First-principles data

According to transition-state theory on r²SCAN+rVV10, the reaction Si2H6(g) + Cl* → SiH3* + SiH3Cl(g) (exchange with a surface group; the two bonds swap partners) at a surface Si atom on chlorine-covered silicon (001) 2×1 surface (2.36 nm² cell) (remark: not checked against measurements) has a log10 of the rate of crossing the barrier in s⁻¹ (from the gas at 1 Torr, per free site, 400 °C) of -15.1, a log10 of the rate of crossing the barrier in s⁻¹ (from the gas at 1 Torr, per free site, 600 °C) of -11.3, a log10 of the rate of crossing the barrier in s⁻¹ (from the gas at 1 Torr, per free site, 800 °C) of -8.8, a log10 of the rate of crossing the barrier in s⁻¹ (from the gas at 1 Torr, per free site, 1000 °C) of -7.1 and a log10 of the rate constant of crossing the barrier in s⁻¹ (from the adsorbed state, 400 °C) of -6.7.
At the transition-state theory on HSE06-D3(BJ)//r²SCAN+rVV10 with a ωB97M-V cluster correction level, the etch step (*N)2(*NH)Si(SH) + HF(g) → (*N)2(*NH)SiF + H2S(g) (HF replacing SH) on β-phase Si3N4 (0001) surface functionalized with NH2 at 6.0 groups/nm² and NH at 6.0 groups/nm² (1.50 nm² cell) (remark: r2SCAN+rVV10 missed its lab check on barriers) shows a log10 of the rate of crossing the barrier in s⁻¹ (from the gas at 1 Torr, per free site, 25 °C) of -22.6, a log10 of the rate of crossing the barrier in s⁻¹ (from the gas at 1 Torr, per free site, 250 °C) of -11.9, a log10 of the rate of crossing the barrier in s⁻¹ (from the gas at 1 Torr, per free site, 600 °C) of -6.0, a log10 of the rate constant of crossing the barrier in s⁻¹ (from the adsorbed state, 25 °C) of -19.2, a log10 of the rate constant of crossing the barrier in s⁻¹ (from the adsorbed state, 250 °C) of -5.8 and a log10 of the rate constant of crossing the barrier in s⁻¹ (from the adsorbed state, 600 °C) of 1.3.
According to transition-state theory on RPBE//r²SCAN+rVV10, the etch step F2(g) → F (on a further Ge and a further Si) + F (on the site's own Si), with the surface's Ge-Si parted (the first reaction of F2 near the Si-Ge dimer bond of (*Ge)2(*GeF)SiF) on Si0.5Ge0.5(100)-2×1 capped with one F per dimer atom (at a site where one Ge atom starts bonded to F at 1.74, Si at 2.40, Si at 2.41, Si at 2.46 Å, 1.22 nm² cell) (remark: r2SCAN+rVV10 missed its lab check on barriers; another bond may react more easily; one random arrangement of the alloy; the saddle may be that of another motion) has a log10 of the rate of crossing the barrier in s⁻¹ (from the gas at 1 Torr, per free site, 25 °C) of 0.2, a log10 of the rate of crossing the barrier in s⁻¹ (from the gas at 1 Torr, per free site, 250 °C) of 1.7 and a log10 of the rate of crossing the barrier in s⁻¹ (from the gas at 1 Torr, per free site, 600 °C) of 2.6.
According to transition-state theory on HSE06-D3(BJ)//r²SCAN+rVV10, the reaction O-SiMe2(NMe2)* + H → O-SiMe(NMe2)(CH2)* + H2 (hydrogen abstraction by a radical; following O-H* + SiMe2(NMe2)2 → O-SiMe2(NMe2)* + HNMe2; the grafted Si is bonded to one O of the surface) on α-cristobalite SiO2(101) with 4.9 single silanols per nm² (1.63 nm² cell) (remark: not checked against measurements) has a log10 of the rate of crossing the barrier in s⁻¹ (from the gas at 1 Torr, per free site, 100 °C) of 1.5, a log10 of the rate of crossing the barrier in s⁻¹ (from the gas at 1 Torr, per free site, 200 °C) of 2.3, a log10 of the rate of crossing the barrier in s⁻¹ (from the gas at 1 Torr, per free site, 300 °C) of 2.9 and a log10 of the rate of crossing the barrier in s⁻¹ (from the gas at 1 Torr, per free site, 400 °C) of 3.3.
At the transition-state theory on ωB97M-V//r²SCAN+rVV10 level, the etch step *Ni + *OH + HCl(g) → *Ni-Cl + H2O(g) (HCl turning OH into H2O; once the site has reacted with 1 HCl) on bare NiO(100) surface (1.38 nm² cell) (remark: not checked against measurements; a barrierless path may exist; no Hubbard U) shows a log10 of the rate of crossing the barrier in s⁻¹ (from the gas at 1 Torr, per free site, 25 °C) of -2.7, a log10 of the rate of crossing the barrier in s⁻¹ (from the gas at 1 Torr, per free site, 250 °C) of -0.3, a log10 of the rate of crossing the barrier in s⁻¹ (from the gas at 1 Torr, per free site, 600 °C) of 1.1, a log10 of the rate constant of crossing the barrier in s⁻¹ (from the adsorbed state, 25 °C) of -1.6, a log10 of the rate constant of crossing the barrier in s⁻¹ (from the adsorbed state, 250 °C) of 4.6 and a log10 of the rate constant of crossing the barrier in s⁻¹ (from the adsorbed state, 600 °C) of 7.9.
According to transition-state theory on rev-vdW-DF2//r²SCAN+rVV10, the etch step (*Ge)2(*GeH)GeF + H2O(g) → (*Ge)2GeF(OH) + *GeH2 (H2O breaking the Ge-Ge dimer bond) on Ge(100)-2×1 with the dangling bond of every dimer atom saturated by one H (1.28 nm² cell) (remark: r2SCAN+rVV10 missed its lab check on barriers) has a log10 of the rate of crossing the barrier in s⁻¹ (from the gas at 1 Torr, per free site, 25 °C) of -8.7, a log10 of the rate of crossing the barrier in s⁻¹ (from the gas at 1 Torr, per free site, 250 °C) of -3.9, a log10 of the rate of crossing the barrier in s⁻¹ (from the gas at 1 Torr, per free site, 600 °C) of -1.3, a log10 of the rate constant of crossing the barrier in s⁻¹ (from the adsorbed state, 25 °C) of -4.0, a log10 of the rate constant of crossing the barrier in s⁻¹ (from the adsorbed state, 250 °C) of 2.6 and a log10 of the rate constant of crossing the barrier in s⁻¹ (from the adsorbed state, 600 °C) of 6.1.
According to transition-state theory on rev-vdW-DF2//r²SCAN+rVV10, the reaction SiH2Cl2(g) → SiHCl2* + H* (dissociative adsorption; SiHCl2 goes to the Sn atom and H to the Ge atom) at neighbouring atoms of two dimers in one row (bare Ge and bare Sn) on clean Ge(001)-(2×1) (2.56 nm² cell) (remark: r2SCAN+rVV10 missed its lab check on barriers) has a log10 of the rate of crossing the barrier in s⁻¹ (from the gas at 1 Torr, per free site, 300 °C) of -1.3, a log10 of the rate of crossing the barrier in s⁻¹ (from the gas at 1 Torr, per free site, 400 °C) of -0.9, a log10 of the rate of crossing the barrier in s⁻¹ (from the gas at 1 Torr, per free site, 500 °C) of -0.6, a log10 of the rate constant of crossing the barrier in s⁻¹ (from the adsorbed state, 300 °C) of 6.9, a log10 of the rate constant of crossing the barrier in s⁻¹ (from the adsorbed state, 400 °C) of 7.5 and a log10 of the rate constant of crossing the barrier in s⁻¹ (from the adsorbed state, 500 °C) of 8.1.
At the transition-state theory on HSE06-D3(BJ)//r²SCAN+rVV10 level, the reaction H(g) + F* → HF(g) (abstraction by a radical) at a surface C atom at a step's edge on 4H-SiC(0001) with bilayer-height steps and H termination away from the reaction site (a neighbouring C bears H, 2.62 nm² cell) (remark: r2SCAN+rVV10 missed its lab check on barriers; a barrierless path may exist) shows a log10 of the rate of crossing the barrier in s⁻¹ (from the gas at 1 Torr, per free site, 1100 °C) of 3.1, a log10 of the rate of crossing the barrier in s⁻¹ (from the gas at 1 Torr, per free site, 1350 °C) of 3.6 and a log10 of the rate of crossing the barrier in s⁻¹ (from the gas at 1 Torr, per free site, 1600 °C) of 3.9.
At the transition-state theory on rev-vdW-DF2//r²SCAN+rVV10 level, the reaction OH* + MeSO3H → O3SMe* + H2O (surface group's replacement) on hydroxylated rutile-phase SnO2(110) bearing 4.7 terminal and 4.7 bridging OH groups per nm² (1.29 nm² cell) (remark: not checked against measurements; sensitive to the slab's thickness) shows a log10 of the rate of crossing the barrier in s⁻¹ (from the gas at 1 Torr, per free site, 100 °C) of 2.0, a log10 of the rate of crossing the barrier in s⁻¹ (from the gas at 1 Torr, per free site, 200 °C) of 1.5, a log10 of the rate of crossing the barrier in s⁻¹ (from the gas at 1 Torr, per free site, 300 °C) of 1.2, a log10 of the rate of crossing the barrier in s⁻¹ (from the gas at 1 Torr, per free site, 400 °C) of 1.0, a log10 of the rate constant of crossing the barrier in s⁻¹ (from an intermediate, 100 °C) of 4.2 and a log10 of the rate constant of crossing the barrier in s⁻¹ (from an intermediate, 200 °C) of 6.0.
At the transition-state theory on ωB97M-V//r²SCAN+rVV10 level, the ligand transfer F* + SiCl2(CH3)2 → Cl* + SiFCl(CH3)2, which hands Cl to a top Sn atom (originally bonded to 6 F) on (001) facet of SnF4 (1.65 nm² cell) (remark: r2SCAN+rVV10 missed its lab check on barriers; a higher saddle may lie on the way) shows a log10 of the rate of crossing the barrier in s⁻¹ (from the gas at 1 Torr, per free site, 150 °C) of -5.4, a log10 of the rate of crossing the barrier in s⁻¹ (from the gas at 1 Torr, per free site, 250 °C) of -4.4, a log10 of the rate of crossing the barrier in s⁻¹ (from the gas at 1 Torr, per free site, 350 °C) of -3.7, a log10 of the rate constant of crossing the barrier in s⁻¹ (from the adsorbed state, 150 °C) of 4.6, a log10 of the rate constant of crossing the barrier in s⁻¹ (from the adsorbed state, 250 °C) of 6.2 and a log10 of the rate constant of crossing the barrier in s⁻¹ (from the adsorbed state, 350 °C) of 7.3.
According to transition-state theory on RPBE//r²SCAN+rVV10, the reaction GaCl3(g) → GaCl2* + Cl* (dissociative adsorption; GaCl2 goes to the Ga atom and Cl to the N atom) at two bonded surface atoms (bare Ga and bare N) on adsorbate-free GaN(11-20) (1.14 nm² cell) (remark: r2SCAN+rVV10 missed its lab check on barriers; a lower path may exist; its electronic state is in doubt) has a log10 of the rate of crossing the barrier in s⁻¹ (from the gas at 1 Torr, per free site, 900 °C) of -5.9, a log10 of the rate of crossing the barrier in s⁻¹ (from the gas at 1 Torr, per free site, 1100 °C) of -4.8, a log10 of the rate constant of crossing the barrier in s⁻¹ (from the adsorbed state, 700 °C) of -2.9, a log10 of the rate constant of crossing the barrier in s⁻¹ (from the adsorbed state, 900 °C) of -0.1 and a log10 of the rate constant of crossing the barrier in s⁻¹ (from the adsorbed state, 1100 °C) of 1.9.
At the transition-state theory on RPBE//r²SCAN+rVV10 level, the reaction SiH2Cl2(g) → SiHCl2* + H* (dissociative adsorption) at the two atoms of one dimer (bare Si and bare Si) on clean Si(001)-2×1, with one P atom just under the site (2.36 nm² cell) (remark: r2SCAN+rVV10 missed its lab check on barriers) shows a log10 of the rate of crossing the barrier in s⁻¹ (from the gas at 1 Torr, per free site, 400 °C) of -2.9, a log10 of the rate of crossing the barrier in s⁻¹ (from the gas at 1 Torr, per free site, 600 °C) of -1.9, a log10 of the rate of crossing the barrier in s⁻¹ (from the gas at 1 Torr, per free site, 800 °C) of -1.3 and a log10 of the rate of crossing the barrier in s⁻¹ (from the gas at 1 Torr, per free site, 1000 °C) of -0.8.
According to transition-state theory on HSE06-D3(BJ)//r²SCAN+rVV10, the etch step *Hf + *OH + HBr(g) → *Hf-Br + H2O(g) (HBr turning OH into H2O; once the site has reacted with 1 HBr) on a-HfO2 surface, no adsorbates (1.19 nm² cell) (remark: not checked against measurements; one patch of a glass that a learned potential made; the barrier may be largely the molecule's release from another site; the products lie above the transition state) has a log10 of the rate of crossing the barrier in s⁻¹ (from the gas at 1 Torr, per free site, 250 °C) of -4.2, a log10 of the rate of crossing the barrier in s⁻¹ (from the gas at 1 Torr, per free site, 600 °C) of -1.4, a log10 of the rate constant of crossing the barrier in s⁻¹ (from the adsorbed state, 25 °C) of -11.3, a log10 of the rate constant of crossing the barrier in s⁻¹ (from the adsorbed state, 250 °C) of -1.0 and a log10 of the rate constant of crossing the barrier in s⁻¹ (from the adsorbed state, 600 °C) of 4.4.
According to transition-state theory on rev-vdW-DF2//r²SCAN+rVV10, the etch step CH2F2(g) → CH2F (on 1 Mg and 1 O) + F (on 1 Mg) (CH2F2 breaking its C-F bond) on bare (100) surface of MgO (1.41 nm² cell) (remark: not checked against measurements) has a log10 of the rate of crossing the barrier in s⁻¹ (from the gas at 1 Torr, per free site, 25 °C) of -29.3, a log10 of the rate of crossing the barrier in s⁻¹ (from the gas at 1 Torr, per free site, 250 °C) of -15.9, a log10 of the rate of crossing the barrier in s⁻¹ (from the gas at 1 Torr, per free site, 600 °C) of -8.6, a log10 of the rate constant of crossing the barrier in s⁻¹ (from the adsorbed state, 25 °C) of -23.0, a log10 of the rate constant of crossing the barrier in s⁻¹ (from the adsorbed state, 250 °C) of -7.9 and a log10 of the rate constant of crossing the barrier in s⁻¹ (from the adsorbed state, 600 °C) of 0.2.
At the transition-state theory on rev-vdW-DF2//r²SCAN+rVV10 level, the etch step *TiF + HF(g) → *TiF-F + H (on 1 O) (HF splitting its H-F bond; once the site has reacted with 1 HF) on adsorbate-free anatase TiO2(101) (1.16 nm² cell) (remark: not checked against measurements) shows a log10 of the rate of crossing the barrier in s⁻¹ (from the gas at 1 Torr, per free site, 250 °C) of 0.4, a log10 of the rate of crossing the barrier in s⁻¹ (from the gas at 1 Torr, per free site, 600 °C) of 1.2, a log10 of the rate constant of crossing the barrier in s⁻¹ (from the adsorbed state, 25 °C) of -1.3, a log10 of the rate constant of crossing the barrier in s⁻¹ (from the adsorbed state, 250 °C) of 4.9 and a log10 of the rate constant of crossing the barrier in s⁻¹ (from the adsorbed state, 600 °C) of 8.2.
At the transition-state theory on HSE06-D3(BJ)//r²SCAN+rVV10 level, the reaction H2S(g) → SH* + H* (dissociative adsorption) at two atoms of one trimer (bare As and bare As) on bare InAs(111)B-(2×2) (1.92 nm² cell) (remark: r2SCAN+rVV10 missed its lab check on barriers) shows a log10 of the rate of crossing the barrier in s⁻¹ (from the gas at 1 Torr, per free site, 400 °C) of -7.9, a log10 of the rate of crossing the barrier in s⁻¹ (from the gas at 1 Torr, per free site, 550 °C) of -5.9, a log10 of the rate of crossing the barrier in s⁻¹ (from the gas at 1 Torr, per free site, 700 °C) of -4.5, a log10 of the rate constant of crossing the barrier in s⁻¹ (from the adsorbed state, 400 °C) of -0.9, a log10 of the rate constant of crossing the barrier in s⁻¹ (from the adsorbed state, 550 °C) of 1.4 and a log10 of the rate constant of crossing the barrier in s⁻¹ (from the adsorbed state, 700 °C) of 2.9.